r2SCAN meta-GGA run on Li10Lu10O19 (010) surface in P2 (remark: may be polar) finished: surface energy per unit area = 0.8 J/m^2
r2SCAN meta-GGA run on ScInTiO5 (100) surface in Pnma finished: surface energy per unit area = 0.9 J/m^2
r2SCAN meta-GGA run on Ti2MnRh in Fm-3m finished: cell volume per atom = 14 Å³/atom
r2SCAN meta-GGA run on Na2TaW5N8 in P-6m2 finished: theoretical band gap Eg = 0.0 eV
r²SCAN+rVV10 run on SrNb2Se4 in P212121 finished: net spin moment = 0.0 Bohr magnetons per atom
HSE06 hybrid DFT run on HgGeF6 in R-3 finished: theoretical minimum direct energy gap = 4.96 eV, theoretical E_gap with SO coupling = 4.81 eV
r2SCAN meta-GGA run on CaB2C2 in P4/mbm finished: net spin moment = 0.0 Bohr magnetons per atom
r2SCAN meta-GGA run on BaAg2As2 in I4/mmm finished: net spin moment = 0.0 Bohr magnetons per atom